Simulation summary

compound, symmetry, case, theory, remark, result
t-phase Hf0.5Zr0.5O2 (space group P42/nmc) with 3.12 cation% Sc and 3.12 cation% P, -, "fully relaxed, single Hf15Zr15ScPO64 SQS", r2SCAN+rVV10, -, mean Bader charge on Sc atoms 2.14 e; mean Bader charge on Hf atoms 2.74 e; mean Bader charge on Zr atoms 2.70 e; mean Bader charge on P atoms 3.86 e; mean Bader charge on O atoms -1.37 e
Co/Al(111) (single adatom), -, -, PBEsol, the same calculation in r2SCAN+rVV10 missed its lab check on barriers; functionals disagree on its spin, lowest hopping diffusion barrier 0.208 eV; surface exchange barrier 0.096 eV
gaseous TiF4(OMe2), -, name: (dimethyl ether)tetrafluorotitanium, ωB97X-D3(BJ), -, widest F–Ti–O angle 180 deg
amorphous In-Ga-Zn-O (In:Ga:Zn = 4:2:3), -, "In atom (bonded to 6 O at 2.12 to 2.39 Å), sample 4, generated by quenching, no defect introduced", HSE06 on r2SCAN geometries, "such values missed their lab check, which had only other elements; a learned potential made the glass", ¹¹⁵In C_Q -190 MHz
bare Ir(111), -, "N atom (bonded to 2 C and Hf; one of 2 alike) of intact adsorbed Hf(NMe2)4, coverage 0.98 per nm²", RPBE ΔSCF on r2SCAN+rVV10 geometries, not checked against measurements, work-function-corrected N 1s BE shift (adsorbate-free surface Φ added) relative to N bonded to 2 C and Hf in gas-phase TDMAHf -0.11 eV
"AlN (wurtzite), Sc content 33.3% of all cation sites, adjacent basal planes filled in turn by Sc", -, unstrained Al32Sc16N48 supercell, LDA, the same calculation in r2SCAN+rVV10 missed its lab check, k_t^2 11.2 %
BaF2, "Fm-3m, cubic", "brittle cleavage parallel to the (111) crystallographic plane, CaF2-type, interlayer spacing 1.79 Å at the cut, F termination on both faces", r2SCAN, -, areal density of broken bonds 30.1 per nm²; longitudinal elastic constant normal to the plane 96 GPa
an isolated pair of neutral Si and Se atoms, -, "lowest electronic state found, the interaction energy over the bare nuclei's repulsion", scalar-relativistic r2SCAN, not checked against measurements, screening function χ at an internuclear separation of 1.8 Å -0.00113; screening function χ at an internuclear separation of 2 Å -0.00162